DFT results

Calculations on ReFeB2 (No. 38) (lattice parameters set to MnFeB2 values) with SCAN yield a density of states within about 0.2 eV of the Fermi level of 0.426 states/eV per atom, a mean Fermi velocity of 4.389 10⁵ m/s, a spin polarisation near the Fermi level of -41.33 % and a largest spin moment on one atom of 1.848 μB.

Calculations on WPt2 (No. 71) (+3% (001) biaxial strain, out-of-plane dimension fixed) with HSE12 yield a density of states within about 0.2 eV of the Fermi level of 0.395 states/eV per atom, a mean Fermi velocity of 7.371 10⁵ m/s, an energy relative to the unstrained cell of 60.60 meV/atom and a mean in-plane stress, positive in tension of 19.94 GPa.